{"formula": "CaFeSbO5", "sg": "C2/c", "xc": "r2SCAN meta-GGA", "largest spin moment on one atom [μB]": 3.832}
{"formula": "ordered Hg0.8Zn0.2Se0.4Te0.6", "sg": "R3m", "case": "(11-20) face, 8.9 Å thick film", "xc": "MS1", "remark": "doubtful: it includes the strain energy of another functional's geometry", "surface energy [J/m²]": 0.07}
{"formula": "dibarium titanate", "sg": "P2_1/c", "case": "Er-on-Ti substitution, 1/4 substitution", "xc": "MVS", "net spin moment of the cell [μB]": 4, "largest spin moment on one atom [μB]": 3.851}
{"formula": "InSnSb", "sg": "P6_3mc", "case": "(11-20) face, 4.2 Å thick film", "xc": "HISS", "remark": "doubtful", "density of states within about 0.2 eV of the Fermi level [states/eV per atom]": 0.289}